Calculated properties

- NaVO₂ (C2/m, No. 12), neutral Na vacancy, +1.5% equibiaxial strain in (001) ∥ {0001}_hex, supercell size: 36 atoms, pure elemental reservoirs: DFT-PBEsol (remark: not the ground state) formation energy E_f 0.45 eV
- WS₂, neutral W vacancy in a sheet, +1.2% in-plane biaxial strain, 36-atom supercell, W-rich conditions: DFT-PBE formation energy E_f 6.58 eV
- ZrPtSe₃Te (P3m1, No. 156), neutral antisite Se on the Pt sublattice, 24-atom host supercell, chemical potentials taken from the elemental phases: PET-OMAD-S (machine-learned potential) (remark: doubtful: it includes the strain energy of another functional's geometry) formation energy E_f 1.58 eV
- GaP (R3̄m, No. 166), neutral antisite P on the Ga sublattice, in the gallium-rich limit, using a cell of 28 atoms: DFT-PBE formation energy E_f 2.73 eV